Relaxed structures from a DFT study of these cases:
- interstitial H in Al3Zr (I4/mmm)
- interstitial H next to a vacancy of Zr in Al3Zr (I4/mmm)
- off-center H on Al's site in Al3Zr (I4/mmm)

They can include metastable forms and reference structures, such as a clean host or a free molecule. Learned potentials proposed many of the starting structures, and made any amorphous part.

A periodic cell (Al149HZr50), relaxed in r2SCAN:
200
Lattice="10.0055 -10.0055 -8.6106 10.0055 10.0055 8.6106 -10.0055 -10.0055 8.6106" pbc="T T T"
Al 8.004 -8.003 -6.447
Al 12.005 -8.003 -6.444
Al 6.002 -12.007 -4.306
Al 8.003 -10.005 -4.305
Al 5.998 -8 -4.306
Al 10.006 -8.006 -4.304
Al 8.008 -6.005 -4.305
Al 12.008 -6.003 -4.304
Al 6.002 -14.007 -2.164
Al 6.002 -10.006 -2.164
Al 6.002 -6.001 -2.161
Al 10.007 -6.005 -2.159
Zr 3.997 -3.995 -2.055
Zr 4 -12.007 -2.045
Zr 4.003 -8.005 -2.046
Zr 8.004 -8.005 -2.043
Zr 8.008 -4.004 -2.044
Zr 12.008 -4.003 -2.044
Zr 16.01 -3.996 -2.042
Al -0.002 -18.001 0.008
Al 2.001 -16.006 0
Al 0 -14.006 0
Al 3.998 -14.008 0
Al 1.999 -12.007 -0.001
Al 5.995 -12.007 -0.006
Al 0 -10.008 0
Al 3.998 -10.005 0
Al 8.003 -10.005 0.001
Al 2.001 -8.007 0
Al 6.002 -8.003 0.001
Al 10.005 -8.012 0.005
Al -0.002 -6.013 0.008
Al 4.002 -6.001 -0.002
Al 8.003 -6.003 0.001
Al 12.007 -6.007 0.003
Al 2 -4.003 0.002
Al 6.002 -4.001 -0.002
Al 10.007 -4.003 0.001
Al 14.007 -4.006 -0.001
Al 3.996 -2.001 -0.004
Al 8.007 -2.001 0.001
Al 12.006 -2.001 0
Al 16.014 -2.001 -0.005
Al 2 0.001 0.002
Al 6.002 -0.001 -0.002
Al 10.007 0.001 0.001
Zr 0 -16.008 2.045
Zr 0 -12.007 2.045
Zr 3.999 -12.007 2.043
Zr 7.97 -12.007 2.013
Zr 0 -8.005 2.045
Zr 3.999 -8.003 2.044
Zr 8.002 -8 2.039
Zr -0.002 -4.001 2.042
Zr 4 -4.001 2.043
Zr 8.005 -4.003 2.044
Zr 12.006 -4.005 2.045
Zr -0.002 -0.001 2.042
Zr 4 -0.001 2.043
Zr 8.005 0.001 2.044
Zr 12.006 0.003 2.045
Zr 16.008 0.001 2.042
Al -1.999 -14.007 2.161
Al 2.001 -14.007 2.162
Al -1.999 -10.006 2.161
Al 2.001 -10.006 2.162
Al 6 -10.001 2.168
Al -2.002 -6.005 2.163
Al 1.999 -6.004 2.166
Al 6.003 -6.004 2.166
Al 10.006 -6.009 2.165
Al -2.002 -2.001 2.165
Al 1.997 -2.001 2.161
Al 6.004 -2.001 2.161
Al 10.007 -2.001 2.162
Al 14.007 -2.001 2.159
Al 6.003 2.002 2.166
Al 10.006 2.007 2.165
Al 14.003 2.008 2.162
Al -3.987 -14.015 4.307
Al 0.002 -14.008 4.306
Al 4.005 -14.005 4.306
Al -1.997 -12.007 4.309
Al 2.002 -12.007 4.305
Al 6.024 -12.007 4.295
Al -3.987 -9.999 4.307
Al 0.002 -10.005 4.306
Al 4.005 -10.008 4.306
Al 8.046 -10.041 4.301
Al -1.998 -8.003 4.306
Al 2.003 -8.004 4.307
Al 6.021 -8.022 4.305
Al 10.001 -8.034 4.314
Al -4.008 -6.007 4.304
Al 0 -6.001 4.307
Al 4.005 -6.008 4.306
Al 8.006 -6.005 4.304
Al 12.002 -6.013 4.306
Al -2.003 -4.003 4.305
Al 2.002 -4.002 4.306
Al 6.005 -4.002 4.305
Al 10.005 -4.005 4.305
Al 14.006 -4.005 4.304
Al 0 -2.001 4.307
Al 4.003 -2.001 4.305
Al 8.006 -2.001 4.303
Al 12.006 -2.001 4.303
Al 2.002 0 4.306
Al 6.005 0 4.305
Al 10.005 0.003 4.305
Al 14.006 0.002 4.304
Al 4.005 2.006 4.306
Al 8.006 2.003 4.304
Al 12.002 2.01 4.306
Al 6.021 4.02 4.305
Al 10.001 4.031 4.314
Al 13.997 4.017 4.305
Al 4.005 -12.007 6.446
Al -4.004 -8.007 6.449
Al 4.006 -8.005 6.448
Al 7.998 -8.002 6.444
Al 8.004 -4.002 6.448
Al 12.006 -4.003 6.449
Al 8.004 0 6.448
Al 12.006 0.001 6.449
Al 4.006 4.003 6.448
Al 7.998 4 6.444
Al -3.993 -12.007 6.462
Al 0.002 -12.007 6.451
Al 0.002 -8.003 6.452
Al 12.008 -7.998 6.458
Al -0.001 -4.001 6.45
Al 4.002 -4 6.451
Al -0.001 -0.001 6.45
Al 4.002 -0.002 6.451
Al 12.008 3.996 6.458
Zr -6.008 -10.013 6.556
Zr -1.997 -10.003 6.567
Zr 2.002 -10.004 6.566
Zr 6.004 -10.011 6.569
Zr 10.004 -9.969 6.599
Zr -6.003 -6.003 6.565
Zr -2.001 -6.003 6.568
Zr 2.001 -6.002 6.567
Zr 6.001 -5.999 6.566
Zr 10.004 -6.001 6.567
Zr -2.001 -2.001 6.568
Zr 1.999 -2.001 6.564
Zr 6.006 -2.001 6.563
Zr 10.005 -2.001 6.563
Zr 2.001 2 6.567
Zr 6.001 1.997 6.566
Zr 10.004 1.999 6.567
Zr 10.004 5.967 6.599
Al 4.002 -10.002 8.61
Al 8.002 -10.006 8.608
Al -6.003 -8.006 8.609
Al -2.002 -8.004 8.611
Al 2.002 -8 8.613
Al 5.999 -8.002 8.609
Al -4.004 -6.005 8.611
Al 0 -5.995 8.616
Al 4 -6.001 8.614
Al 8.003 -6 8.61
Al -2.003 -4.003 8.611
Al 2.003 -3.998 8.611
Al 6.005 -4.001 8.61
Al 0 -2.001 8.622
Al 4.008 -2.001 8.609
Al 8.006 -2.001 8.609
Al 2.003 -0.004 8.611
Al 6.005 -0.001 8.61
Al 4 1.998 8.614
Al 8.003 1.998 8.61
Al 5.999 4 8.609
Al 8.002 6.004 8.608
Al 9.998 8.004 8.603
Zr -2.003 -6.008 10.65
Zr -6.006 -6.005 10.655
Zr 1.993 -5.988 10.659
Zr 6.003 -6.001 10.656
Zr 2.024 -2.001 10.659
Zr 6.01 -2.001 10.657
Zr 1.993 1.986 10.659
Zr 6.003 1.999 10.656
Zr 6.003 6.002 10.652
Al -4.005 -4.007 10.778
Al -0.018 -3.97 10.819
Al 4.005 -4 10.788
Al -0.018 -0.032 10.819
Al 4.005 -0.002 10.788
Al 3.998 3.996 10.772
H 1.594 -2.001 12.582
Al -1.96 -3.967 12.912
Al 1.96 -3.964 12.931
Al 4.071 -2.001 12.931
Al 1.96 -0.039 12.931
Al 3.992 1.987 12.916
Al -1.952 -2.001 14.965
Al 1.953 -2.001 15.075

A periodic cell (Al149HZr50), relaxed in r2SCAN:
200
Lattice="10.0055 -10.0055 -8.6106 10.0055 10.0055 8.6106 -10.0055 -10.0055 8.6106" pbc="T T T"
Al 8.006 -8.006 -6.451
Al 6.004 -12.006 -4.306
Al 8.004 -10.006 -4.306
Al 5.999 -8.002 -4.306
Al 10.006 -8.004 -4.307
Al 8.003 -6.002 -4.306
Al 12.006 -6.002 -4.306
Al 6.003 -10.007 -2.162
Al 5.999 -6.002 -2.165
Al 10.005 -6.003 -2.16
Zr 4.001 -12.007 -2.045
Zr 4.003 -8.008 -2.045
Zr 8.006 -8.007 -2.043
Zr 3.998 -4 -2.04
Zr 8.002 -4.002 -2.045
Zr 12.006 -4.002 -2.045
Zr 16.004 -4.001 -2.041
Al 0.01 -18.002 0.002
Al 2.002 -16.006 0
Al 0 -14.007 0
Al 4.001 -14.007 0.001
Al 1.999 -12.007 0
Al 5.997 -12.006 -0.003
Al -0.001 -10.008 0.001
Al 3.999 -10.006 0
Al 8.006 -10.006 0.005
Al 2.001 -8.008 0
Al 6.003 -8.003 0.001
Al 10.006 -8.01 0.005
Al -0.001 -6.011 0.005
Al 4.004 -6.004 -0.002
Al 8.002 -6.003 0
Al 12.006 -6.004 0.001
Al 2 -4.004 0.001
Al 6.002 -4.004 -0.001
Al 10.005 -4.002 0
Al 14.006 -4.005 0
Al 4.005 -2.003 0
Al 8.004 -2.002 0
Al 12.005 -2.001 0
Al 16.016 -2.002 -0.006
Al 6.006 0.002 0.001
Al 10.005 -0.001 0.001
Al 18.005 -0.003 -0.003
Zr 0.001 -16.008 2.045
Zr 4 -16.009 2.045
Zr -0.001 -12.006 2.047
Zr 3.999 -12.006 2.044
Zr 7.975 -12.004 2.026
Zr -0.001 -8.005 2.045
Zr 3.998 -8.003 2.044
Zr 8.006 -8 2.041
Zr -0.001 -4.001 2.041
Zr 4.001 -4.003 2.045
Zr 8.004 -4.002 2.045
Zr 12.006 -4.003 2.045
Zr 0 -0.002 2.034
Zr 4.002 0.001 2.041
Zr 8.006 0 2.045
Zr 12.006 0 2.045
Zr 16.008 -0.001 2.043
Al -2.001 -14.007 2.162
Al 2 -14.007 2.162
Al -2.001 -10.005 2.162
Al 2 -10.006 2.162
Al 5.999 -10 2.162
Al -2 -6.003 2.162
Al 1.999 -6.004 2.164
Al 6.004 -6.006 2.161
Al 10.005 -6.003 2.159
Al -2.001 -2.001 2.159
Al 2.001 -2.001 2.156
Al 6.003 -2.001 2.161
Al 10.005 -2.001 2.16
Al 14.007 -2.001 2.161
Al 2.001 2.002 2.162
Al 6.006 2.006 2.164
Al 10.006 2.003 2.166
Al 14.006 2.004 2.163
Al -4.008 -14.005 4.306
Al -0.001 -14.007 4.306
Al 4.002 -14.006 4.306
Al -2.004 -12.006 4.305
Al 2.001 -12.007 4.305
Al 6.02 -12.008 4.297
Al -4.006 -10.007 4.307
Al 0 -10.006 4.307
Al 4.002 -10.008 4.305
Al 8.013 -10.028 4.296
Al -2.001 -8.004 4.307
Al 2 -8.005 4.306
Al 6.016 -8.017 4.304
Al 9.998 -7.995 4.305
Al -4.001 -6.003 4.306
Al 0 -6.002 4.307
Al 4.005 -6.007 4.306
Al 8.002 -6.002 4.304
Al 12.005 -6 4.305
Al -2 -4.002 4.306
Al 2.002 -4.002 4.305
Al 6.003 -4.001 4.305
Al 10.005 -4.002 4.306
Al 14.008 -4.001 4.306
Al 0 -2 4.302
Al 4.001 -2.001 4.303
Al 8.005 -2.002 4.305
Al 12.006 -2.001 4.305
Al 2.002 0.001 4.303
Al 6.004 0.001 4.303
Al 10.005 0 4.306
Al 14.007 0.001 4.305
Al 4.007 2.005 4.304
Al 8.007 2.002 4.305
Al 12.004 2.001 4.305
Al 6.02 4.019 4.305
Al 10.005 4.02 4.315
Al 13.991 4.018 4.305
Al -4.006 -12.007 6.444
Al -0.001 -12.007 6.45
Al 4.002 -12.007 6.446
Al 4.003 -8.006 6.448
Al 8.002 -8.007 6.437
Al 4.003 -4.002 6.449
Al 8.005 -4.002 6.448
Al 12.007 -4.003 6.449
Al 0.001 -0.003 6.449
Al 4.003 -0.001 6.446
Al 8.005 -0.001 6.448
Al 12.006 -0.001 6.449
Al 4.003 4.003 6.445
Al 7.999 3.999 6.444
Al 12.01 3.997 6.443
Al -4 -8.003 6.453
Al 0 -8.003 6.453
Al -4.001 -4 6.451
Al 0.001 -4 6.45
Zr -5.997 -10.006 6.573
Zr -2.001 -10.006 6.567
Zr 2.001 -10.005 6.566
Zr 6.001 -10.009 6.567
Zr -6.001 -6.002 6.566
Zr -1.999 -6 6.57
Zr 2.001 -6.002 6.569
Zr 6.005 -6.003 6.565
Zr 10.005 -6.001 6.567
Zr -1.999 -2.001 6.571
Zr 2 -2.001 6.569
Zr 6.005 -2.002 6.565
Zr 10.006 -2.002 6.566
Zr 2 2 6.566
Zr 6.003 1.999 6.565
Zr 10.005 1.997 6.567
Zr 10.004 5.966 6.595
Al -8.002 -10.004 8.604
Al 4.001 -10.005 8.609
Al -6.001 -8.001 8.611
Al -2.001 -8.003 8.613
Al 2.003 -8.004 8.612
Al 6.001 -8.005 8.608
Al -4 -6.004 8.614
Al 0.001 -5.995 8.617
Al 4.003 -6.005 8.612
Al 8.005 -6.002 8.609
Al -1.997 -3.999 8.619
Al 2.001 -4.002 8.616
Al 6.007 -4.003 8.611
Al 0.001 -2.004 8.626
Al 4.012 -2.004 8.602
Al 8.006 -2.001 8.61
Al 2.001 0.001 8.61
Al 6.008 0 8.609
Al 4.002 2.004 8.609
Al 8.003 1.998 8.61
Al 6.002 4.001 8.609
Al 8.002 6.003 8.606
Al 9.997 8.001 8.593
Zr 2.041 -1.998 10.622
Zr -1.993 -6 10.655
Zr 1.996 -6.004 10.652
Zr 6.008 -6.005 10.655
Zr 6.004 -2.001 10.656
Al 4.012 0.006 10.748
Zr 1.997 1.997 10.658
Zr 6.006 2.005 10.655
Zr 6.003 6.004 10.653
Al -4.003 -4.005 10.778
Al 4.005 -4.008 10.779
Al -0.001 -0.044 10.821
Al 4.001 4.002 10.772
Al 0.006 -3.953 10.878
Al -1.969 -3.971 12.921
Al 1.973 -3.981 12.913
Al 3.971 -1.989 12.909
Al 2.004 0 12.897
Al 4.004 2.003 12.916
H 0.77 -1.109 13.713
Al -1.976 -2.008 14.974
Al 1.979 -2.001 15.031
Al 2.009 2.001 15.044
Zr 0.013 0.011 15.174

A periodic cell (Al149HZr50), relaxed in r2SCAN:
200
Lattice="10.0055 -10.0055 -8.6106 10.0055 10.0055 8.6106 -10.0055 -10.0055 8.6106" pbc="T T T"
Al 8.004 -8.002 -6.452
Al 6.004 -12.007 -4.309
Al 8.004 -10.004 -4.31
Al 6.001 -8.001 -4.305
Al 10.005 -8.004 -4.307
Al 8.003 -6.001 -4.306
Al 12.008 -6.001 -4.306
Al 6.004 -10.006 -2.163
Al 6.001 -6.002 -2.163
Al 10.005 -6.003 -2.164
Zr 8.001 -12.007 -2.051
Zr 4.006 -12.007 -2.042
Zr 4.006 -8.009 -2.042
Zr 8.005 -8.006 -2.044
Zr 4.004 -3.997 -2.041
Zr 8.004 -4.002 -2.045
Zr 12.007 -4.002 -2.045
Zr 16.007 -3.997 -2.041
Al 0 -18 0.006
Al 2.003 -16.003 0.002
Al 0 -14.005 0.001
Al 4.007 -14.006 0.003
Al 2.002 -12.007 0.001
Al 6.01 -12.003 0.003
Al 0 -10.008 0.001
Al 4.005 -10.007 0.003
Al 8.016 -10.012 0.004
Al 2.002 -8.009 0.001
Al 6.005 -8.007 0.002
Al 10.005 -7.99 -0.005
Al 0 -6.012 0.004
Al 4.005 -6.005 -0.001
Al 8.001 -6.002 0
Al 12.01 -6.002 0
Al 2 -4 -0.009
Al 6.004 -4.004 0
Al 10.005 -4.004 0
Al 14.007 -4.004 0
Al 3.996 -2.001 -0.006
Al 8.006 -2.002 0
Al 12.005 -2.002 0
Al 16.015 -2.001 -0.006
Al 6.005 0.001 0
Al 10.005 -0.001 0
Al 14.006 0.001 0
Zr 0 -16.006 2.045
Zr 0 -12.007 2.045
Zr 4.008 -12.007 2.045
Zr 0 -8.006 2.044
Zr 4.003 -8.006 2.045
Zr 8.006 -8.004 2.042
Zr 12.005 -8.004 2.042
Zr 0 -4 2.035
Zr 4.001 -4.001 2.041
Zr 8.005 -4.004 2.046
Zr 12.006 -4.004 2.046
Zr 0 -0.001 2.036
Zr 4.001 -0.001 2.041
Zr 8.005 0 2.045
Zr 12.006 0 2.045
Zr 16.01 -0.001 2.041
Al -2.003 -14.006 2.164
Al 2.003 -14.006 2.164
Al -2.003 -10.007 2.163
Al 2.003 -10.007 2.163
Al 6.01 -10.009 2.171
Al 10.005 -9.973 2.171
Al -2.001 -6.005 2.158
Al 2.001 -6.005 2.158
Al 6.003 -6.005 2.164
Al 10.005 -6.005 2.167
Al -1.999 -2.001 2.156
Al 1.999 -2.001 2.156
Al 6.003 -2.002 2.159
Al 10.005 -2.002 2.161
Al 14.008 -2.002 2.159
Al 2.001 2.003 2.159
Al 6.004 2.002 2.164
Al 10.005 2 2.165
Al 14.007 2.002 2.164
Al -4.006 -14.004 4.307
Al 0 -14.006 4.305
Al 4.006 -14.004 4.307
Al -2.003 -12.007 4.305
Al 2.003 -12.007 4.305
Al 6.027 -12.007 4.303
Al -4.005 -10.009 4.306
Al 0 -10.007 4.305
Al 4.005 -10.009 4.306
Al 8.003 -10 4.328
Al -2.002 -8.006 4.304
Al 2.002 -8.006 4.304
Al 6.011 -8.013 4.309
Al 10.005 -8.033 4.317
Al -4.003 -6.005 4.305
Al 0 -6.004 4.303
Al 4.003 -6.005 4.305
Al 8.005 -6.006 4.308
Al 12.006 -6.006 4.308
Al -2.001 -4.003 4.3
Al 2.001 -4.003 4.3
Al 6.004 -4.002 4.306
Al 10.005 -4.004 4.308
Al 14.007 -4.002 4.306
Al 0 -2.001 4.3
Al 4.002 -2.001 4.302
Al 8.003 -2.002 4.307
Al 12.008 -2.002 4.307
Al 2.001 0.002 4.3
Al 6.004 -0.001 4.306
Al 10.005 0 4.307
Al 14.007 -0.001 4.306
Al 4.005 2.004 4.305
Al 8.005 2.001 4.307
Al 12.006 2.001 4.307
Al 6.016 4.015 4.308
Al 10.005 4.02 4.317
Al 13.995 4.015 4.308
Al -4.003 -12.007 6.448
Al 4.003 -12.007 6.448
Al -4.003 -8.005 6.449
Al 0 -8.004 6.447
Al 4.003 -8.005 6.449
Al -4.001 -4.001 6.45
Al 0 -4.001 6.445
Al 4.001 -4.001 6.45
Al 0 -0.002 6.445
Al 4.002 -0.001 6.448
Al 4.004 4.003 6.448
Al 0 -12.007 6.451
Al 7.996 -7.998 6.457
Al 8.003 -4.001 6.451
Al 12.008 -4.001 6.451
Al 8.003 -0.002 6.451
Al 12.008 -0.002 6.451
Al 7.998 3.998 6.451
Al 12.013 3.998 6.451
Zr -5.999 -10.008 6.572
Zr -2.001 -10.005 6.566
Zr 2.001 -10.005 6.566
Zr 5.999 -10.008 6.572
Zr 10.005 -9.968 6.586
Zr -5.999 -5.997 6.569
Zr -2 -6.002 6.566
Zr 2 -6.002 6.566
Zr 5.999 -5.997 6.569
Zr 10.005 -6.001 6.567
Zr 2.004 -2.001 6.56
Zr 6 -2.001 6.568
Zr 10.005 -2.002 6.566
Zr 2.001 2 6.567
Zr 6 1.996 6.568
Zr 10.005 1.998 6.567
Zr 10.005 5.971 6.582
Al -8.004 -10.007 8.603
Al 8.004 -10.007 8.603
Al -6 -8.001 8.612
Al -2.002 -8.005 8.611
Al 2.002 -8.005 8.611
Al 6 -8.001 8.612
Al -3.999 -6.001 8.614
Al 0 -6.003 8.611
Al 3.999 -6.001 8.614
Al 8.003 -5.998 8.612
Al -1.996 -3.998 8.615
Al 1.996 -3.998 8.615
Al 5.999 -4 8.614
Al 0 -2.01 8.576
Al 3.996 -1.998 8.613
Al 8.004 -2.001 8.612
Al 1.989 -0.006 8.614
Al 6 -0.002 8.613
Al 4 1.999 8.613
Al 8.003 1.997 8.611
Al 6.001 4.001 8.61
Al 8.006 6.006 8.602
Al 10.005 8.006 8.584
Zr -6.001 -6 10.657
Zr -1.999 -6.008 10.654
Zr 1.999 -6.008 10.654
Zr 6.001 -6 10.657
Zr -1.968 -1.995 10.66
Zr 1.968 -1.995 10.66
Zr 5.998 -2.002 10.656
Zr 6.003 2 10.656
Zr 6.005 6.004 10.652
Al -3.992 -3.998 10.783
Al 0 -4.019 10.814
Al 3.992 -3.998 10.783
Al 3.995 -0.003 10.781
Al 4.002 4.001 10.774
H 0 -1.687 11.51
Al -1.983 -3.994 12.927
Al 1.983 -3.994 12.927
Al 3.979 -2.002 12.914
Al 2.002 0.005 12.939
Al 3.994 1.992 12.92
Al -1.957 -1.998 14.947
Al 1.957 -1.998 14.947
Al 2.01 2.008 15.067

A periodic cell (Al149HZr50), relaxed in r2SCAN:
200
Lattice="10.0055 -10.0055 -8.6106 10.0055 10.0055 8.6106 -10.0055 -10.0055 8.6106" pbc="T T T"
Al 8.004 -8.005 -6.458
Al 6 -12.009 -4.301
Al 8.004 -10.004 -4.301
Al 6.005 -8.005 -4.306
Al 10.004 -8.005 -4.306
Al 8.004 -6.003 -4.305
Al 12.006 -6.004 -4.304
Al 6.005 -10.007 -2.161
Al 6.003 -6.001 -2.163
Al 10.006 -6.001 -2.163
Zr 4.003 -12.007 -2.042
Zr 4.004 -8.005 -2.043
Zr 8.004 -8.004 -2.044
Zr 3.997 -3.996 -2.045
Zr 8.004 -4 -2.046
Zr 12.012 -3.996 -2.045
Al 1.998 -16.012 0
Al 0 -14.005 0.001
Al 4.001 -14.01 0.001
Al 2.001 -12.005 0
Al 6.004 -12.01 0.003
Al 0 -10.003 -0.001
Al 4.003 -10.005 0.002
Al 8.004 -10.008 0.002
Al 2.002 -8.006 0
Al 6.003 -8.004 0
Al 10.006 -8.004 0
Al 4.003 -6.002 -0.001
Al 8.004 -6.001 -0.002
Al 12.005 -6.002 -0.001
Al 1.994 -4.005 -0.004
Al 6.001 -4 -0.002
Al 10.008 -4 -0.002
Al 14.014 -4.005 -0.004
Al 3.997 -2 -0.002
Al 8.004 -2 -0.002
Al 12.011 -2 -0.002
Al 16.029 -2.01 -0.015
Al 5.999 -0.001 -0.002
Al 10.01 -0.001 -0.002
Al 18.01 0.002 0.018
Zr 0 -16.008 2.045
Zr 0 -12.006 2.044
Zr 4 -12.008 2.043
Zr 0.001 -8.004 2.044
Zr 4.007 -8.004 2.047
Zr 8.004 -7.997 2.035
Zr 12.002 -8.004 2.047
Zr -0.002 -4.004 2.049
Zr 4 -4.001 2.043
Zr 8.004 -3.999 2.042
Zr 12.009 -4.001 2.043
Zr -0.004 -0.004 2.047
Zr 3.999 -0.001 2.043
Zr 8.004 -0.001 2.042
Zr 12.01 -0.001 2.043
Zr 16.013 -0.004 2.047
Al -2.001 -6.001 2.149
Al 1.995 -2.003 2.145
Al 14.014 -2.003 2.145
Al -2.001 -14.006 2.166
Al 2.001 -14.009 2.167
Al -2.001 -10.005 2.16
Al 2.003 -10.005 2.164
Al 6.004 -10.009 2.167
Al 2.002 -6.004 2.16
Al 6.004 -6.001 2.164
Al 10.005 -6.001 2.164
Al -2.001 -2.007 2.192
Al 6.001 -2 2.159
Al 10.007 -2 2.159
Al 1.997 1.998 2.154
Al 6.002 2 2.166
Al 10.007 2 2.166
Al 14.012 1.998 2.154
Al -4.004 -14.006 4.307
Al 0.002 -14.006 4.307
Al 3.998 -14.011 4.309
Al -2.001 -12.005 4.306
Al 2.007 -12.005 4.307
Al 5.996 -12.024 4.309
Al -4.005 -10.005 4.306
Al 0.002 -10.005 4.306
Al 4.014 -10.007 4.308
Al 8.004 -10.037 4.289
Al -2.001 -8.004 4.304
Al 2.007 -8.007 4.307
Al 6.026 -8.013 4.312
Al 9.983 -8.013 4.312
Al -4.004 -6.005 4.306
Al 0.002 -6.005 4.306
Al 4.007 -6.006 4.306
Al 8.004 -5.996 4.303
Al 12.002 -6.006 4.306
Al -2.001 -4.009 4.311
Al 2.001 -4.004 4.305
Al 6.002 -3.999 4.305
Al 10.006 -3.999 4.305
Al 14.007 -4.004 4.305
Al 0.003 -2.004 4.31
Al 3.999 -2 4.303
Al 8.004 -1.998 4.304
Al 12.01 -2 4.303
Al 1.999 -0.001 4.304
Al 6.002 0 4.305
Al 10.007 0 4.305
Al 14.01 -0.001 4.304
Al 4.002 2.001 4.306
Al 8.004 2.003 4.305
Al 12.006 2.001 4.306
Al 6.005 4.002 4.31
Al 10.004 4.002 4.31
Al 14.008 4.002 4.306
H 8.004 -10.766 6.057
Al -4.005 -12.005 6.447
Al 0.003 -12.005 6.447
Al -4.006 -8.007 6.447
Al 0.003 -8.007 6.447
Al 4.02 -8.013 6.443
Al 11.989 -8.013 6.443
Al 4 -3.999 6.447
Al 8.004 -3.996 6.447
Al 12.009 -3.999 6.447
Al -0.001 -0.002 6.449
Al 4.001 0 6.449
Al 8.004 0.002 6.447
Al 12.008 0 6.449
Al 4.043 -12.004 6.455
Al 8.004 -7.967 6.468
Al -4.003 -4.005 6.452
Al 0.001 -4.005 6.452
Al 4.002 4.002 6.457
Al 8.004 4.034 6.455
Al 12.006 4.002 6.457
Zr -6.016 -10.011 6.564
Zr -2.001 -10.006 6.566
Zr 2.014 -10.011 6.564
Zr 6.068 -10.015 6.557
Zr 9.941 -10.015 6.557
Zr -6.008 -6.007 6.568
Zr -2.001 -6.006 6.569
Zr 2.006 -6.007 6.568
Zr 6.001 -5.993 6.567
Zr 10.008 -5.993 6.567
Zr -2.001 -2.004 6.57
Zr 2 -2.001 6.569
Zr 6.003 -1.999 6.566
Zr 10.006 -1.999 6.566
Zr 2 2 6.567
Zr 6.007 2.005 6.566
Zr 10.002 2.005 6.566
Zr 5.988 5.99 6.57
Zr 10.02 5.99 6.57
Al -8.021 -10.01 8.602
Al 4.018 -10.01 8.602
Al -6.014 -8.01 8.607
Al -2.001 -8.007 8.611
Al 2.012 -8.01 8.607
Al 6.003 -8.008 8.604
Al 10.006 -8.008 8.604
Al -4.004 -6.007 8.612
Al 0.002 -6.007 8.612
Al 4.005 -6.006 8.61
Al 8.004 -6 8.611
Al -2.001 -4.004 8.614
Al 2.003 -4.005 8.611
Al 6.003 -3.999 8.612
Al 0 -2.005 8.613
Al 4.002 -1.999 8.61
Al 8.004 -1.999 8.61
Al 2 0.001 8.612
Al 6.003 0.002 8.61
Al 4.001 2 8.611
Al 8.004 1.999 8.61
Al 6.002 4.007 8.608
Al 10.007 4.007 8.608
Al 8.004 6.029 8.586
Al 9.985 7.996 8.595
Zr -6.008 -6.009 10.652
Zr -2.001 -6.005 10.656
Zr 2.006 -6.009 10.652
Zr 6.003 -6.002 10.656
Zr -2.001 -2.004 10.666
Zr 2.003 -2.002 10.653
Zr 6.003 -2 10.655
Zr 6.002 2.002 10.655
Zr 6.006 6.001 10.66
Al -4.004 -4.005 10.788
Al 0.001 -4.005 10.788
Al 4.002 -4.003 10.777
Al 0 -0.004 10.778
Al 4.001 0.001 10.775
Al 4.001 4.002 10.77
Al 2.005 -4.006 12.92
Al 0.007 -2.019 12.92
Al 3.996 -1.999 12.917
Al 1.989 -0.001 12.918
Al 3.996 1.998 12.917
Al -2.001 -3.991 12.953
Al 1.961 -1.999 15.066
